Computed values

According to HSE06, silicon on the carbon site near the interface of SiO2 with the polar faces of 4H-SiC (model 3) (3.0 Å into 4H-SiC from interface 2 (C face, (000-1), 4H-SiC/SiO2), site bonded to 4 Si) (remark: one site in one model; this method missed its lab check) has an optical transition level for charge +1 → 0 above E_V of 4H-SiC of 0.81 eV, a relaxation energy after the vertical transition from charge +1 to 0 of 0.42 eV, an optical transition level for charge 0 → +1 above E_V of 4H-SiC of 0.05 eV, a relaxation energy after the vertical transition from charge 0 to +1 of 0.35 eV and a ΔQ between the relaxed geometries of charge states +1 and 0 of 1.1 amu^½ Å.